Computed values

[GGA-PBEsol] low-cristobalite SiO2(101) (NH2 coverage: 4.9 nm⁻²), band of the Si-N stretch of NH2 bonded to Si (mixed with the motion of the slab's own bonds; 4 modes per cell) at the reacting site after the step N-H* + HfCl4 → N-HfCl3* + HCl, lateral cell size 1.6 nm² (remark: not checked against measurements; one of several forms of this termination; the product may have lower forms; rough, from few k-points): IR intensity per cell summed over both in-plane directions = 580 km/mol
[r2SCAN+rVV10] pristine Si(001)(2×1), band of the wag of GeH2 bonded to Ge (mixed with the wag of H bonded to Ge and Si; the higher in wavenumber of 2 such; one mode per cell) at the reacting site after the step Ge2H6(g) → Ge2H5* + H* (at the two atoms of one dimer (bare Ge and bare Ge)), lateral cell size 2.4 nm² (remark: not checked against measurements; the product may have lower forms): absolute IR intensity A per cell (E-field perpendicular to the surface) = 21 km/mol
[rev-vdW-DF2] Ru(0001) with no preadsorbed species, band of the umbrella of CH3 bonded to N (mixed with the antisymmetric deformation of CH3 bonded to N; 7 modes per cell) at the reacting site after the step Ti(NMe2)4 → Ti(NMe2)3* + NMe2*, lateral cell size 1.0 nm² (remark: not checked against measurements; the product may have lower forms): absolute IR intensity A per cell (E-field perpendicular to the surface) = 2.3 km/mol
[rev-vdW-DF2] β-Si3N4(0001) functionalized with NH2 at 6.0/nm² and NH at 6.0/nm², band of the Hf-N stretch of N bonded to two C and Hf (mixed with the rock of CH3 bonded to N; one mode per cell) at the reacting site before the step N-Hf(NH2)(NMe2)2* + NH3 → N-Hf(NH2)2(NMe2)* + HNMe2 (earlier: Hf(NMe2)4 binds at N-H and loses NMe2 as HNMe2, then NH3 replaces the grafted group's NMe2 with NH2, releasing HNMe2), lateral cell size 1.5 nm² (remark: not checked against measurements): absolute IR intensity A per cell (E-field perpendicular to the surface) = 0.3 km/mol
[GGA-PBEsol] clean 2×1-reconstructed Si0.25Ge0.75(001) surface, band of the antisymmetric deformation of CH3 bonded to Si (2 modes per cell) at the reacting site after the step SiH3CH3(g) → SiH2CH3* + H* (at the two atoms of one dimer (bare Si and bare Si)), lateral cell size 2.5 nm² (remark: not checked against measurements; the product may have lower forms; rough, from few k-points): IR intensity per cell summed over both in-plane directions = 31 km/mol
[GGA-PBEsol] pristine Ge(001)(2×1), band of the bend of GeH bonded to three Ge (2 modes per cell) at the reacting site after the step GeH4(g) → GeH3* + H* (at the two atoms of one dimer (bare Ge and bare Ge)), lateral cell size 2.6 nm² (remark: not checked against measurements; the product may have lower forms; rough, from few k-points): IR intensity per cell summed over both in-plane directions = 980 km/mol
[rev-vdW-DF2] Ir(111) with no preadsorbed species, band of the symmetric Si-C stretch of CH3 bonded to Si (one mode per cell) at the reacting site after the step SiHMe3 → SiMe3* + H*, lateral cell size 1.0 nm² (remark: not checked against measurements; the product may have lower forms): absolute IR intensity A per cell (E-field perpendicular to the surface) = 9.4 km/mol
[GGA-PBEsol] amorphous InGaZnO4 with 6.9 OH per nm², band of the Ga-O stretch of O bonded to Al, Ga and In (mixed with the Al-O stretch of O bonded to Al, Ga and In; skeletal bend at In bonded to five O; one mode per cell) at the reacting site before the step O-H* + O-AlMe2* → (O)2AlMe* + CH4 (earlier: AlMe3 monomer binds at O-H and loses Me as CH4), 1.2 nm² cell (remark: not checked against measurements; one small patch, and a learned potential made the glass; rough, from few k-points): IR intensity per cell summed over both in-plane directions = 86 km/mol
[r2SCAN+rVV10] OH-covered monoclinic HfO2(-111) (2.3 terminal OH nm⁻², 2.3 bridging OH nm⁻²), band of the O-H stretch of OH bonded to Hf (one mode per cell) at the reacting site after the step O-H* + O-Hf(OH)3* → (O)2Hf(OH)2* + H2O (earlier: HfCl4 binds at O-H and loses Cl as HCl, then H2O replaces the grafted group's Cl with OH, releasing HCl (three times)), lateral cell size 1.3 nm² (remark: not checked against measurements; the product may have lower forms): absolute IR intensity A per cell (E-field perpendicular to the surface) = 90 km/mol
[rev-vdW-DF2] Mo(110) with no preadsorbed species, band of the Mo-C stretch of CH bonded to two C and Mo (mixed with the symmetric Mo-C stretch of CH bonded to two C and two Mo; one mode per cell) at the reacting site after the step C5H5* → C5H4* + H* (earlier: Cp is adsorbed alone), lateral cell size 1.1 nm² (remark: not checked against measurements; the product may have lower forms): absolute IR intensity A per cell (E-field perpendicular to the surface) = 0.4 km/mol
[r2SCAN+rVV10] bare Rh(111), band of the antisymmetric Rh-O stretch of O bonded to three Rh (4 modes per cell) at the reacting site after the step O2 → O* + O* (O2 dissociates at its O-O bond), 1.0 nm² cell (remark: not checked against measurements; the product may have lower forms): absolute IR intensity A per cell (E-field perpendicular to the surface) = 0.0 km/mol
[rev-vdW-DF2] OH-terminated 4H-SiC(0001) (one OH per surface Si atom), band of the Si-O stretch of OH bonded to Si (mixed with the bend of OH bonded to Si; motion of the slab's own bonds; 9 modes per cell) at the reacting site after the step O-H* + HfCl4 → O-HfCl3* + HCl, lateral cell size 1.0 nm² (remark: not checked against measurements; an idealized termination; the product may have lower forms): absolute IR intensity A per cell (E-field perpendicular to the surface) = 81 km/mol
[GGA-PBEsol] Si0.5Ge0.5(100), with OH on each dimer's Si and H on its Ge, on alternate sides of the row, band of the Si-O stretch of OH bonded to Si (mixed with the motion of the slab's own bonds; bend of OH bonded to Si; 2 modes per cell) at the reacting site after the step O-H* + HfCl4 → O-HfCl3* + HCl, 1.2 nm² cell (remark: not checked against measurements; one random arrangement of the alloy; the product may have lower forms; rough, from few k-points): IR intensity per cell summed over both in-plane directions = 90 km/mol
[GGA-PBEsol] Al(111) with no preadsorbed species, band of the rock of CH3 bonded to N (the 2nd highest in wavenumber of 3 such; one mode per cell) at the reacting site after the step SiMe3* → SiMe2* + Me* (earlier: SiMe3(NMe2) dissociates at its bond to NMe2), lateral cell size 1.1 nm² (remark: not checked against measurements; the product may have lower forms): absolute IR intensity A per cell (E-field perpendicular to the surface) = 0.2 km/mol